With r2SCAN+rVV10, we obtain for antipolar Pbca-ZrO2 with 6.25% of the host cations replaced by magnesium and 6.25% by tungsten (no applied stress, one SQS realization with cell contents Zr28Mg2W2O64) an effective coordination number of Mg of 6.5, a mean bond length of Mg of 2.173 Å, an effective coordination number of Zr of 6.7, a mean bond length of Zr of 2.143 Å, an effective coordination number of W of 6.6 and a mean bond length of W of 1.980 Å.
With r2SCAN+rVV10, we obtain for (Mg, Si) co-doped layered hexagonal Al0.75Sc0.25N with 4.17% Mg and 4.17% Si on the cation sites, layers held flat (no applied stress, one SQS realization with cell contents Al32Sc12Si2Mg2N48) an effective coordination number of Mg of 4.7, a mean bond length of Mg of 2.094 Å, an effective coordination number of N of 4.5 and a mean bond length of N of 1.991 Å.